RPBE on r²SCAN geometries gives solute Zn atoms in Pd2Si (P-62m) (rich limits set by the pure elements or spontaneous vacancies, ignoring other compounds) (remark: the same calculation in r2SCAN missed its lab check) an equilibrium activation energy for diffusion by the Pd vacancy mechanism, relative to its most stable site (Pd-rich limit) of 4.63 eV and a Si-rich equilibrium activation enthalpy of diffusion via V_Pd, with its most stable site as the zero of energy of 1.37 eV.